Computed values

Cd2SnSe3S (Cm), +2.4% uniaxial strain along [001]
functional: hybrid DFT (HSE06)
theoretical minimum direct energy gap: 2.169 eV
harmonic mean of the directional hole effective masses: 0.466 m0
strain energy: 1.549 meV atom⁻¹
σ (uniaxial, tension positive): 0.856 GPa

monoclinic TiZrHf2N4 (C2/m), uniaxial strain ∥ [100]: +2%, transverse dimensions constant
functional: DFT-LDA
density of states within about 0.2 eV of the Fermi energy: 0.371 states/eV per atom